Calculated properties

We ran ωB97M-V//r2SCAN+rVV10 on the reaction GeH4(g) + Cl* → H* + GeH3Cl(g) (exchange with a surface group; the two bonds swap partners) at a surface Si atom on chlorine-passivated silicon (001) 2×1 surface at −3.0% strain parallel to the surface (2.22 nm² simulation cell) (remark: not checked against measurements) and found that its activation barrier (from the adsorbed state) is 1.82 eV, its transition-state energy (relative to the separated reactants) is 1.66 eV and its reverse barrier (from the adsorbed products) is 1.37 eV. When the reaction H(g) + Cl* → HCl(g) (abstraction by a radical) at a surface Ge atom on Cl-covered Ge(110) (1.36 nm² simulation cell) is calculated with RPBE//r2SCAN+rVV10 (remark: r2SCAN+rVV10 missed its lab check on barriers; includes the strain of a crowded layer), the activation barrier (from the adsorbed state) is 0.03 eV, the transition-state energy (relative to the separated reactants) is 0.07 eV, the reverse barrier (from the adsorbed products) is 2.04 eV and the overall barrier (largest rise from any state to a later one, desorption included) is 0.07 eV.